Calculated properties

amorphous HfO2 with 6.7 OH per nm², surface Hf atom (bonded to 6 O, and to P of the adsorbate; 3.3 Å below the adsorbate-free surface's top heavy atom) beside intact adsorbed PH3, coverage 0.84 per nm²; r2SCAN ΔSCF on r2SCAN+rVV10 geometries (remark: its lab check passed, but had no case like this; one small patch, and a learned potential made the glass; less sure for a transition metal in a compound); Hf 4f7/2 chemical shift referenced to the substrate's own Hf 4f7/2 line 0.23 eV; Hf 4f7/2 BE shift from the substrate line (initial-state part only) 0.18 eV; screening component of the substrate-referenced hafnium 4f7/2 binding-energy shift 0.05 eV